Calculated properties

Ni2AsP2O10 (P2_1/m, #11) by PBE+U -> energy of formation -1.96 eV per atom
AsTaTe4 (Cmmm, #65), at 0.5 GPa by PBE -> longest distance from As to its first shell of neighbours 2.931 Å, change in volume -1.037 %